Calculated properties

[optB88-vdW//rev-vdW-DF2] SiH4 adsorbate on Ru(10-15) precovered with acetylacetonate (acac) at an areal density of 1.8 nm⁻², 1.69 nm² cell, acac: acetylacetonate (remark: the same calculation in rev-vdW-DF2 missed its lab check on clean surfaces; an adsorbed state may be short-lived; it may split as it lands): Ead (negative = bound) = -2.79 eV